DFT results

An O atom (bonded to 1 In and 3 Zn; to 1 Ga and 2 Zn without the defect; 2.50 Å from the defect) at interstitial H (charge -1; as H on metal; nearest metals Ga at 1.6 Å, Zn at 1.8 Å, Zn at 2.9 Å, Ga at 3.1 Å and Zn at 3.5 Å) in am-InGaZnO₄ was studied in LAK on r2SCAN geometries (remark: such values missed their lab check; a learned potential made the glass; usually not the lowest form at this charge; includes a lasting rearrangement of the glass; the sign means little, as η is near 1), where its ¹⁷O C_Q equals -2.66 MHz.